{"compound": "atomic F adsorbed on Cu(100), with half a layer of Cl in fourfold hollows (c(2×2))", "system": "coverage of 0.99 × 10¹⁴ cm⁻²", "method": "RPBE", "shortest bond from adsorbate F to surface Cu [Å]": 2.17}